- bixbyite scandium oxide, defect pair of the H interstitial and O-site F ($\mathrm{H_{i}}$–$\mathrm{F_{O}}$), charge state 0, C1 symmetry: RPBE at r2SCAN's lattice length of the shortest H–Sc bond at the defect center in a supercell of 80 lattice sites with single-k-point sampling 1.963 Å, F–Sc separation averaged over 2 neighbours of the defect's fluorine atom (80-site supercell, single-k-point sampling) 2.196 Å